Simulation summary

- tetragonal MoZn3 [P4/mmm, No. 123]: HSE06 lowest optical phonon at the zone centre (negative if imaginary) 79.08 cm⁻¹
- orthorhombic HgInNO [Pmc2_1, No. 26]: MACE-MPA-0 (machine-learned potential) lowest optical phonon at the zone centre (negative if imaginary) 41.17 cm⁻¹
- Mn4Co4BiSb3 [P-43m]: r2SCAN (remark: doubtful) lowest optical phonon at the zone centre (negative if imaginary) 91.07 cm⁻¹
- HfSeH2 [R-3m], -1% biaxial strain in the (0001) plane: r2SCAN+D3(BJ) lowest optical phonon at the zone centre (negative if imaginary) 45.98 cm⁻¹